crystal & case & functional & remark & zinc-67 quadrupolar coupling C_Q [MHz] \\
\hline
amorphous InGaZnO4 (cooled at 270 K/ps) & Zn atom (bonded to 4 O; 3.83 Å from the defect) at an O vacancy holding one H (charge -1; as H on metal; the missing O was bonded to 2 In and 2 Ga; nearest metals Ga at 1.8 Å, Ga at 2.3 Å, In at 2.5 Å, Zn at 3.4 Å and In at 3.5 Å) & HSE06 on r2SCAN geometries & such values missed their lab check; a learned potential made the glass; the structure isn't a minimum in HSE06; it may ionize in a larger cell; metals trap two of the electrons, and in HSE06 such forms are almost never as stable as charge +1; includes a lasting rearrangement of the glass & 17.8 \\